First-principles data

| compound | system | functional | remark | ΔE relative to the polar Pca2_1 phase [meV per formula unit] |
|---|---|---|---|---|
| P21/c ZrO2 with 6.25% Sr on the cation sublattice, 3.12% compensating vacancies on the O sublattice and sequential dopant filling of adjacent (010) cation planes (indexed in the polar cell) | Zr30Sr2O62 cell at its equilibrium lattice parameters | HSE06 on r2SCAN+rVV10 geometries | not checked against measurements | -32.0 |
| Sn-doped monoclinic HfO2 (P21/c) with 6.25% of cation sites doped and uncompensated O vacancies on 3.12% of O sites | fully relaxed Hf30Sn2O62 supercell, one special quasi-random structure | DFT (LDA) | not checked against measurements | -31.1 |
| P42/nmc tetragonal ZrO2:(Al,F), Al on 12.5% of cation sites, F on 6.25% of anion sites | fully relaxed Zr28Al4O60F4 supercell, one special quasi-random structure | r2SCAN+rVV10 | this method missed its lab check; the polar phase is strongly distorted; a more distorted form of the stress-free polar phase is lower | -32.8 |
| t-phase Hf0.5Zr0.5O2 (space group P42/nmc) with 12.5 cation% Lu and 12.5 cation% Ta | fully relaxed Hf12Zr12Lu4Ta4O64 supercell, one special quasi-random structure | DFT (PBEsol) | the same calculation in r2SCAN+rVV10 missed its lab check | 21.3 |
| tetragonal (P42/nmc) HfO2:Co with Co at a cation-site fraction of 6.25% and compensating V_O at an O-site fraction of 3.12% | fully relaxed Hf30Co2O62 supercell, one special quasi-random structure | DFT (LDA) | the same calculation in r2SCAN+rVV10 missed its lab check; the tetragonal cell is distorted, and is tetragonal only on average | 8.3 |
| tetragonal (P42/nmc) ZrO2 with La on 12.5% of the cation sites, Ce on 6.25% of the cation sites and compensating vacancies on 3.12% of the O sites | stress-free, one quasi-random Zr26La4Ce2O62 cell | DFT (PBEsol) | the same calculation in r2SCAN+rVV10 missed its lab check; the polar phase is strongly distorted; the tetragonal cell is distorted, and is tetragonal only on average | -21.7 |
| antipolar orthorhombic (Pbca) HfO2 with B on 6.25% of the cation sites and compensating vacancies on 1.56% of the O sites | stress-free, one quasi-random Hf30B2O63 cell | DFT (PBEsol) | not checked against measurements | -0.4 |
| tetragonal HfO2 (P42/nmc) with Ce on 6.25% of cation sites in a layer-by-layer filling of adjacent cation planes normal to the polar phase's c axis | Hf30Ce2O64 cell at its equilibrium lattice parameters | DFT (PBEsol) | the same calculation in r2SCAN+rVV10 missed its lab check | 57.6 |
| antipolar orthorhombic (Pbca) Hf0.5Zr0.5O2 with Al on 6.25% of the cation sites, Ga on 6.25% of the cation sites and compensating vacancies on 3.12% of the O sites | stress-free, one quasi-random Hf14Zr14Al2Ga2O62 cell | HSE06 on r2SCAN+rVV10 geometries | not checked against measurements; the polar phase is strongly distorted | 28.6 |
| monoclinic (P21/c) HfO2 with Te on 12.5% of the cation sites | stress-free, one quasi-random Hf28Te4O64 cell | DFT (PBEsol) | not checked against measurements | -59.4 |
| HfO2 (Pbcn, No. 60) with Sn substituting on 6.25% of the cation sites plus uncompensated vacancies on 1.56% of the O sublattice | fully relaxed Hf30Sn2O63 supercell, one special quasi-random structure | DFT (r2SCAN) | not checked against measurements | 11.5 |